Calculated properties

| formula | space group | case | method | length of the shortest H–Zr bond at the defect center in a supercell of 96 lattice sites with single-k-point sampling [Å] | average distance between the defect O and its 2 neighbouring Zr atoms in a supercell of 96 lattice sites sampled at a single k-point [Å] |
|---|---|---|---|---|---|
| HZO (HfZrO4) | Pc, #7 | oxygen-hydrogen pair (O(i)–H(i)), polar orthorhombic phase, Hf and Zr in alternate (001) planes, charge -3, C1 symmetry | HSE06 at r²SCAN's lattice | 1.922 | 2.060 |